Calculated properties

Within DFT-PBEsol, Cu₅ScY₄ (1 1 0) (space group #123) (4.8 Å thin film) (remark: doubtful) is found to have a mean density of states in a window of roughly ±0.2 eV centred on EF of 1.061 states/eV per atom.
Pb₂SeTe (1 0 1) (space group #141) (11.2 Å thin film) was studied in DFT (LDA) (remark: doubtful: it includes the strain energy of another functional's geometry), where its surface energy per unit area equals 0.4 J m-2.